Simulation summary

## 6H-Ba3NiO9Ru2
r²SCAN results
Curie–Weiss temperature: -27 K

## Mn4AlSiC2 (P-6m2)
r2SCAN with spin–orbit coupling results
magnetocrystalline anisotropy coefficient: 0.51 MJ/m³
magnetic anisotropy energy (MAE): 0.069 meV per magnetic atom

## Br8HgK3Rb3 (No. 166)
r2SCAN+rVV10 results
principal component of the electric field gradient at the mercury site: 0.86 ×10²¹ V/m²
asymmetry parameter η of the Hg EFG tensor: 0.00
magnitude of e²qQ/h at the Hg site: 8.00 MHz
highest zero-field quadrupole resonance frequency of the Hg nuclei: 4.00 MHz

## BiCaIrO6 (No. 163), 193Ir nuclear gamma resonance (NGR) spectrum
r²SCAN results
iridium quadrupole splitting Δ: -0.49 mm/s
principal component of the electric field gradient at the iridium site: -3.00 ×10²¹ V/m²
asymmetry parameter η of the Ir EFG tensor: 0.55

## LaIr2Ga3 (Cmcm)
r²SCAN results
magnitude of e²qQ/h at the Ir site: 318 MHz
highest zero-field quadrupole resonance frequency of the Ir nuclei: 167 MHz

## MnFeAlSi (I-4m2)
r2SCAN with spin–orbit coupling results
μ_orb of Mn (spins ∥ c): 0.018 Bohr magnetons
μ_orb of Fe (spins ∥ c): 0.046 Bohr magnetons
orbital magnetic moment of manganese with spins along the a axis: 0.021 Bohr magnetons
orbital magnetic moment of iron with spins along the a axis: 0.049 Bohr magnetons

## C2WY (No. 62)
r²SCAN results
lowest plasmon energy ħω_pl: 17.44 eV
width of the photon-energy range with hyperbolic dispersion: 0.00 eV

## BaO8P2Zn2 (No. 14), O monovacancy (V_O), Wyckoff position 4e at (0.44, 0.65, 0.62)
DD-RSH-CAM results
remark: further charges may be stable
ε(0/2+) − Ev: 4.50 eV
Ec − ε(0/2+): 4.40 eV

## BaCuO2 (No. 194)
r²SCAN results
magnetic polarization J: 0.13 T

## Ba2S2Se2Ti (No. 139), holes
HSE06 with spin–orbit coupling results
absolute Seebeck coefficient S(T = 900 K) at doping level N = 1e+19 cm⁻³: 6 μV K⁻¹

## Ca5Ga2Sb6 (Pbam), holes
HSE06 with spin–orbit coupling results
absolute Seebeck coefficient S(T = 300 K) at doping level N = 1e+21 cm⁻³: 8 μV K⁻¹

## Ge6Ir7Tm4 (No. 229)
r²SCAN results
principal component of the electric field gradient at the germanium site: 0.32 ×10²¹ V/m²
magnitude of e²qQ/h at the Ge site: 1.53 MHz
highest zero-field quadrupole resonance frequency of the Ge nuclei: 0.255 MHz

## FeRh2Ti3 (No. 65)
r2SCAN with spin–orbit coupling results
magnetocrystalline anisotropy coefficient: 0.10 MJ/m³
magnetic anisotropy energy (MAE): 0.055 meV per magnetic atom

## IrO4Sn (No. 65)
r²SCAN results
electronic density of states N(EF) with SO coupling: 0.29 per eV per atom

## Mn3NiPd4 (No. 69)
r2SCAN with spin–orbit coupling results
magnetocrystalline anisotropy coefficient: 0.38 MJ/m³
magnetic anisotropy energy (MAE): 0.068 meV per magnetic atom

## O6Se2Te (No. 14)
r2SCAN with spin–orbit coupling results
intrinsic carrier concentration at 900 K: 2.7e+14 cm⁻³